| crystal | space group | method | remark | excess enthalpy over a mechanical mixture of F-43m AgBr and F-43m CuBr [meV per atom] |
|---|---|---|---|---|
| CuAgBr2 | P-4m2 | GFN1-xTB (tight binding) | doubtful: the cell and its end members may not have kept one structure | -15.15 |